Simulation summary

clean β-Si3N4(0001) surface, surface Si atom (bonded to 3 N, and to I of the adsorbate; 0.3 Å below the adsorbate-free surface's top heavy atom) beside reacted SiH2I2 (split into H2ISi (on N and Si) and I (on Si)), adsorption density 0.67 nm⁻²
functional: r2SCAN on r2SCAN+rVV10 geometries
remark: the surface is metastable, as it has a lower form; other products may be lower
Bader charge of Si (ground state): 2.85 e
Bader charge of Si (with the core hole, counting its charge): 2.52 e